Computed values

Task: estimate the DFT-PBE result for BeCdSi2P4 [I-4] (at 16 GPa).
Answer: lowest optical phonon at the zone centre (negative if imaginary) 76.88 cm⁻¹